First-principles data

ordered Sn$_{0.375}$Si$_{0.125}$Ge$_{0.5}$ [P-43m] was studied in r2SCAN (remark: doubtful: it includes the strain energy of another functional's geometry), where its ΔE$_{mix}$ vs. F-43m SiGe and F-43m SnGe equals 31.46 meV per atom.